Q: What does DFT-PBEsol give for the band of the skeletal bend at Si bonded to C and three O (mixed with the symmetric Si-O stretch of O bonded to two Si; the higher in wavenumber of 2 such; one mode per cell) at the reacting site after the step O-H* + SiPh(OMe)3 → O-SiPh(OMe)2* + MeOH on amorphous SiO2 with 4.1 OH per nm² (1.5 nm² cell) (remark: such values missed their lab check in r2SCAN+rVV10; one small patch, and a learned potential made the glass; the product may have lower forms; less sure, as it couples to atoms that were held)?
A: The harmonic frequency ω is 744 1/cm.